DFT results

| Crystal | Symmetry | Case | Method | Remark | Δρ⊥/ρ0 (orbital, averaged over three axes, Bλ = 100 T·nm) [%] | Δρ⊥/ρ0 (orbital, averaged over three axes, Bλ = 1000 T·nm) [%] | Longitudinal orbital MR (three-axis average, field × mean free path = 100 T nm) [%] | Longitudinal orbital MR (three-axis average, field × mean free path = 1000 T nm) [%] |
|---|---|---|---|---|---|---|---|---|
| CrB-type ScSi | - | at the r2SCAN equilibrium geometry, lattice constants ordered c < a < b | PBEsol + Boltzmann transport with a constant mean free path | not checked against measurements | 0.59 | 27 | 0.35 | 15 |
| Pd2PbBi | No. 8 | at the r2SCAN equilibrium geometry, lattice constants ordered c < a < b | PBEsol + Boltzmann transport with a constant mean free path | not checked against measurements | 2.9 | 55 | 1.4 | 27 |
| SnP3 | No. 166 | structure optimized with r2SCAN | r2SCAN + Boltzmann transport with a constant mean free path | not checked against measurements | 0.51 | 21 | 0.30 | 15 |
| HfRuSi | No. 189 | structure optimized with r2SCAN | PBEsol + Boltzmann transport with a constant mean free path | not checked against measurements | 1.8 | 57 | 0.69 | 13 |
| La5Ni2Al3 | No. 63 | crystal structure from r²SCAN, cell edges b, c, a in order of increasing length | PBEsol + Boltzmann transport with a constant mean free path | not checked against measurements | 4.9 | 86 | 2.4 | 34 |
| Li2AuGa | No. 216 | structure optimized with r2SCAN | r2SCAN + Boltzmann transport with a constant mean free path | not checked against measurements | 0.37 | 15 | 0.30 | 9.1 |
| beta-NbPd3 | - | at the r2SCAN equilibrium geometry, lattice constants ordered c < a < b | PBEsol + Boltzmann transport with a constant mean free path | not checked against measurements | 1.7 | 53 | 0.54 | 9.6 |
| β′-AgZn | Pm-3m | r2SCAN structure | HSE06 + Boltzmann transport with a constant mean free path | not checked against measurements | 0.64 | 16 | 0.15 | 6.2 |